DFT results

LuVO₃ perovskite by a test of r2SCAN+U's magnetic order (no splitting calculated) (remark: not an altermagnet) → mean altermagnetic spin-splitting energy calculated with the HSE06 hybrid functional 0.000 eV
trigonal SiB₂CS₂ (space group P3m1) by derived from diffusion Monte Carlo on cohesion (with LDA's fixed nodes) and from the RPA on formation and cohesion (on r2SCAN's orbitals) → RPA underestimation of the cohesive energy 0.35 eV/atom
tetragonal K₄Mg₂OsTaO₆F₆ (space group I4/mmm) by r2SCAN+U+rVV10 → maximum local moment m_max 1.28 μB, magnetic polarization J 0.00 T, energy of the lowest non-ferromagnetic order relative to the ferromagnetic state -112 meV per magnetic atom
orthorhombic Ti₂CO₂ (space group Pmn2₁) by r2SCAN+rVV10 → magnetic moment per atom 0.00 μB per atom
orthorhombic SnMoN (space group Pmc2₁) by r2SCAN+rVV10 → magnetic moment per atom 0.00 μB per atom
B2 FeCo (space group Pm3̄m) by the calculation of magnetocrystalline anisotropy (cubic symmetry alone, to second order) → magnetic anisotropy energy density K calculated self-consistently with r²SCAN 0.00 MJ/m³, MAE per magnetic atom (r2SCAN, self-consistent) 0.000 meV, self-consistent r2SCAN anisotropy field 0.0 T, theoretical maximum BH product from self-consistent r2SCAN calculations 0 kJ/m³, self-consistent r2SCAN magnetic hardness parameter 0.00
tetragonal PdGa₂Se₄ (space group I4/m) by r2SCAN+rVV10 → density ρ 5.70 g/cm^3, decomposition energy (negative if stable) 17 meV atom⁻¹, energy of cohesion 3.63 eV/atom
orthorhombic NiSO₄(021) surface (space group Pnma) by r2SCAN+U → ionization potential 8.14 eV